First-principles data

Fe₃CoB₃ (Pnma) by DFT-r2SCAN -> density 7.21 g/cm³, energy above competing phases 27 meV/atom, cohesive energy 5.56 eV/atom, states at Fermi level 0.47 per eV per atom
Ba₂MnO₃ (C2/c) by r2SCAN+U -> density 5.86 g/cm³, energy above competing phases -20 meV/atom
MgTi₂ (I4/mmm), without spin polarization by DFT-r2SCAN -> density 3.53 g/cm³, cohesive energy 3.66 eV/atom, states at Fermi level 0.48 per eV per atom
niobium dioxide fluoride (NbO₂F) (P4₂/m) by DFT-r2SCAN -> density 3.50 g/cm³, energy above competing phases 145 meV/atom, cohesive energy 6.20 eV/atom [measured: NbO2F (Pm-3m): density = 4 g/cm³]
Cu2GeMoO6 (P-1) by DFT-r2SCAN -> density 5.65 g/cm³, cohesive energy 4.95 eV/atom
NbNF₂ (P2₁/c) by r2SCAN+rVV10 -> density 4.78 g/cm³, energy above competing phases -16 meV/atom, cohesive energy 5.82 eV/atom
CrNb₂S₄ (P3̄m1) by r2SCAN+rVV10 -> density 5.08 g/cm³, energy above competing phases 98 meV/atom, cohesive energy 5.41 eV/atom, states at Fermi level 0.25 per eV per atom
Sr8Ru4WTeO24 (P-1) by DFT-r2SCAN -> density 6.13 g/cm³, energy above competing phases 27 meV/atom, cohesive energy 5.35 eV/atom
BaMnO2 (Pnma) by r2SCAN+U -> density 5.43 g/cm³, energy above competing phases 8 meV/atom
Li8Mn3Si4O15 (C2) by r2SCAN+U -> density 3.09 g/cm³, energy above competing phases 21 meV/atom
NbWS₅ (P1̄) by r2SCAN+rVV10 -> density 5.40 g/cm³, energy above competing phases 43 meV/atom, cohesive energy 5.27 eV/atom
MnAl₂Si (P4₂/mnm) by DFT-r2SCAN -> density 3.76 g/cm³, energy above competing phases 88 meV/atom, cohesive energy 3.93 eV/atom
Hf₃O₄ (Imm2) by DFT-r2SCAN -> density 11.15 g/cm³, energy above competing phases 121 meV/atom, cohesive energy 7.50 eV/atom, states at Fermi level 0.05 per eV per atom
Zr₅C₄Sb (R3̄m) by DFT-r2SCAN -> density 6.89 g/cm³, energy above competing phases 32 meV/atom, cohesive energy 7.09 eV/atom, states at Fermi level 0.36 per eV per atom
pyrite-type osmium diselenide by r2SCAN+rVV10 -> density 10.94 g/cm³, energy above competing phases -119 meV/atom, cohesive energy 4.95 eV/atom, states at Fermi level 0.02 per eV per atom [measured: cohesive energy = 4.42 eV per atom (heats of formation)]
BeAl₂SiN₄ (I4̄2m) by DFT-r2SCAN -> density 3.25 g/cm³, energy above competing phases 50 meV/atom, cohesive energy 5.82 eV/atom
CuAu₂GeP₂ (Cc) by r2SCAN+rVV10 -> density 8.48 g/cm³, energy above competing phases 162 meV/atom, cohesive energy 3.79 eV/atom, states at Fermi level 0.17 per eV per atom
CuCoInO₄ (Amm2) by r2SCAN+U -> density 6.21 g/cm³, energy above competing phases 75 meV/atom
BaHgGe₂O₆ (P2₁/c) by DFT-r2SCAN -> density 6.10 g/cm³, energy above competing phases 55 meV/atom, cohesive energy 4.57 eV/atom
RuSb₂O₆ (P4₂/mnm) by DFT-r2SCAN -> density 6.98 g/cm³, energy above competing phases 92 meV/atom, cohesive energy 4.47 eV/atom, states at Fermi level 0.32 per eV per atom
SrAuAs (P6₃/mmc) by DFT-r2SCAN -> density 8.03 g/cm³, energy above competing phases -118 meV/atom, cohesive energy 3.76 eV/atom, states at Fermi level 0.03 per eV per atom
Ca₂AgTaO₆ (P2₁/m) by DFT-r2SCAN -> density 5.99 g/cm³, energy above competing phases 62 meV/atom, cohesive energy 5.68 eV/atom
TiCrMnC (P4/mmm) by DFT-r2SCAN -> density 5.78 g/cm³, energy above competing phases 22 meV/atom, cohesive energy 5.22 eV/atom, states at Fermi level 0.40 per eV per atom
NaTmGe (Pnma) by DFT-r2SCAN -> density 5.74 g/cm³, energy above competing phases 113 meV/atom
NiIn4C2 (P-3) by DFT-r2SCAN -> density 6.71 g/cm³, energy above competing phases 33 meV/atom, cohesive energy 4.26 eV/atom, states at Fermi level 0.27 per eV per atom
Sn₂SiTe₆ (P3̄1m) by r2SCAN+rVV10 -> density 6.07 g/cm³, energy above competing phases 143 meV/atom, cohesive energy 3.00 eV/atom, states at Fermi level 0.51 per eV per atom
Li₃ScNi₂ (P3) by DFT-r2SCAN -> density 3.27 g/cm³, energy above competing phases 81 meV/atom, cohesive energy 3.17 eV/atom, states at Fermi level 0.57 per eV per atom
Ti₂Ga₂N (C2/m) by DFT-r2SCAN -> density 6.23 g/cm³, energy above competing phases 78 meV/atom, cohesive energy 4.97 eV/atom, states at Fermi level 0.37 per eV per atom
HfMoO₅ (P1̄) by r2SCAN+rVV10 -> density 7.01 g/cm³, energy above competing phases 32 meV/atom, cohesive energy 6.67 eV/atom
MgNb₂N₄ (P4₁22) by DFT-r2SCAN -> density 5.35 g/cm³, energy above competing phases 175 meV/atom, cohesive energy 5.83 eV/atom
TiNbNi₂ (R3m) by DFT-r2SCAN -> density 7.91 g/cm³, energy above competing phases 44 meV/atom, cohesive energy 5.39 eV/atom, states at Fermi level 0.88 per eV per atom
Sr4Y2(Se2)(P2Se6)Se4 (P21) by DFT-r2SCAN -> density 4.18 g/cm³, energy above competing phases 49 meV/atom, cohesive energy 4.18 eV/atom